Q: What does r²SCAN+rVV10 give for an I atom (bonded to 3 W of the surface) of reacted TiI4 (split into I3Ti (on W) and I (on W)) on clean W(110) (adsorbate coverage of 0.88 per nm²) (remark: other products may be lower)?
A: The minimum I–W bond distance to the substrate is 2.80 Å, the max. I-W bond length (adsorbate-substrate) is 2.93 Å and the height above the topmost non-hydrogen atom of the adsorbate-free surface is 2.4 Å.